Computed values

ZrSrO3 (space group Pnma); DFT-r2SCAN; fixed-lattice el-ph contribution to dE_g/dT at 300 K: -0.42 meV/K; band gap ZPR at fixed lattice parameters: -531 meV; phonon-induced band gap shift at 300 K (fixed lattice, including zero-point motion): -594 meV
rocksalt MgS (space group Fm-3m); DFT-r2SCAN; dE_g/dT due to thermal expansion at 300 K: -0.12 meV/K; implicit (lattice dilation) part of the zero-point bandgap correction: -22 meV; ΔE_g(300 K) from thermal expansion (incl. zero-point): -45 meV
TeO3 (space group R-3c); DFT-r2SCAN; dE_g/dT due to thermal expansion at 300 K: -0.19 meV/K; implicit (lattice dilation) part of the zero-point bandgap correction: -76 meV; ΔE_g(300 K) from thermal expansion (incl. zero-point): -103 meV
rh-In2O3; DFT-r2SCAN; rate of change of band-gap energy with temperature at 300 K: -0.67 meV/K; zero-point renormalization of the band gap: -371 meV; band gap renormalization at 300 K: -481 meV; temperature-induced bandgap shift from 0 K to 300 K: -110 meV; orientationally averaged clamped-ion permittivity: 4.50; vs experimental value: In2O3 (Ia-3): electronic permittivity = 3.95
alpha-Al2O3; DFT-r2SCAN; rate of change of band-gap energy with temperature at 300 K: -0.78 meV/K; zero-point renormalization of the band gap: -838 meV; band gap renormalization at 300 K: -933 meV; temperature-induced bandgap shift from 0 K to 300 K: -95 meV; orientationally averaged clamped-ion permittivity: 3.10; vs experimental value: electronic permittivity = 3.1 (single crystal, 300 K)
HgBeSe2 (space group Pna21); DFT-r2SCAN; fixed-lattice el-ph contribution to dE_g/dT at 300 K: -0.23 meV/K; band gap ZPR at fixed lattice parameters: -73 meV; phonon-induced band gap shift at 300 K (fixed lattice, including zero-point motion): -118 meV
MoZn3N4 (space group Pmn21); DFT-r2SCAN; dE_g/dT due to thermal expansion at 300 K: -0.02 meV/K; implicit (lattice dilation) part of the zero-point bandgap correction: -7 meV; ΔE_g(300 K) from thermal expansion (incl. zero-point): -11 meV
Zn2MgO3 (space group Cc); DFT-r2SCAN; fixed-lattice el-ph contribution to dE_g/dT at 300 K: -0.47 meV/K; band gap ZPR at fixed lattice parameters: -302 meV; phonon-induced band gap shift at 300 K (fixed lattice, including zero-point motion): -379 meV